Computed values

crystal & case & functional & remark & IR intensity per cell from the dynamic dipole normal to the surface [km/mol] \\
\hline
($\bar{1}$11) facet of monoclinic HfO$_2$ hydroxylated to 2.3 terminal and 2.3 bridging OH sites per nm² & band of the skeletal bend at Mo bonded to five F and two O (mixed with the skeletal bend at Hf bonded to F and six O; the lower in wavenumber of 2 such; one mode per cell) at the reacting site after the step O-H* + MoF6 → O-MoF5* + HF, 1.3 nm² cell & r2SCAN+rVV10 & not checked against measurements; other bonds also changed, which the equation doesn't show; the product may have lower forms; less sure, as it couples to atoms that were held & 0.6 \\
OH-terminated α-cristobalite SiO$_2$(101) with 4.9 single Si-OH groups per nm² & band of the Si-O stretch of O bonded to Hf and Si (mixed with the Hf-O stretch of O bonded to Hf and Si; the higher in wavenumber of 2 such; one mode per cell) at the reacting site after the step Hf-O-H* + SiMe3(NMe2) → Hf-O-SiMe3* + HNMe2 (earlier: HfCl4 binds at O-H and loses Cl as HCl, then H2O replaces the grafted group's Cl with OH, releasing HCl (three times)), 1.6 nm² cell & rev-vdW-DF2 & not checked against measurements; another conformer than in r2SCAN+rVV10; the product may have lower forms & 120 \\
amorphous InGaZnO$_4$ with 6.9 OH/nm² & band of the Ga-O stretch of O bonded to Ga, Hf, In and Zn (mixed with the Zn-O stretch of O bonded to Ga, Hf, In and Zn; one mode per cell) at the reacting site after the step O-HfCl3* + H2O → O-HfCl2(OH)* + HCl (earlier: HfCl4 binds at O-H and loses Cl as HCl), 1.2 nm² cell & r2SCAN+rVV10 & not checked against measurements; one small patch, and a learned potential made the glass; other bonds also changed, which the equation doesn't show; the product may have lower forms & 1.3 \\
TiN(111) surface with a complete O layer in place of the next N layer and H on a third of the O atoms & band of the rock of CH3 bonded to Si (the 3rd highest in wavenumber of 3 such; one mode per cell) at the reacting site after the step O-H* + SiMe3(NMe2) → O-SiMe3* + HNMe2, 0.9 nm² cell & r2SCAN+rVV10 & not checked against measurements; an idealized termination; the product may have lower forms & 0.0 \\
bare β-Ga2O3(010) & band of the antisymmetric Si-C stretch of CH3 bonded to Si (mixed with the rock of CH3 bonded to Si; one mode per cell) at the reacting site after the step SiMe3(NMe2) → SiMe3* + NMe2*, 1.4 nm² cell & rev-vdW-DF2 & not checked against measurements; the product may have lower forms & 0.1 \\
Si(100)-2×1 saturated with one NH$_2$ and one H per dimer (NH$_2$ groups aligned on one side of the row) & band of the antisymmetric N-H stretch of weakly hydrogen-bonded NH2 bonded to Si (one mode per cell) at the reacting site after the step N-H* + SiMe3(NMe2) → N-SiMe3* + HNMe2, 1.2 nm² cell & r2SCAN+rVV10 & not checked against measurements; the product may have lower forms & 5.6 \\
β-Si$_3$N$_4$(0001) with OH and NH coverages of 6.0 and 6.0 nm⁻² & band of the antisymmetric deformation of CH3 bonded to Si (6 modes per cell) at the reacting site after the step O-H* + SiMe3(NMe2) → O-SiMe3* + HNMe2, 1.5 nm² cell & r2SCAN+rVV10 & not checked against measurements; the product may have lower forms & 12 \\
pristine Mo(110) slab & band of the Zn-C stretch of CH2 bonded to C and Zn (one mode per cell) at the reacting site after the step ZnEt2 → ZnEt* + Et*, 1.1 nm² cell & rev-vdW-DF2 & not checked against measurements; the product may have lower forms & 5.1 \\
pristine Ir(111) slab & band of the Ir-Si stretch of Si bonded to three C and Ir (mixed with the skeletal bend at Si bonded to three C and Ir; one mode per cell) at the reacting site after the step SiHMe3 → SiMe3* + H*, 1.0 nm² cell & DFT-PBEsol & not checked against measurements; the product may have lower forms & 11 \\
bare m-ZrO$_2$($\bar{1}$11) & band of the umbrella of CH3 bonded to N (mixed with the antisymmetric deformation of CH3 bonded to N; antisymmetric deformation of CH3 bonded to Si; 2 modes per cell) at the reacting site after the step SiMe3(NMe2) → SiMe3* + NMe2*, 1.3 nm² cell & r2SCAN+rVV10 & not checked against measurements; the product may have lower forms & 1.6 \\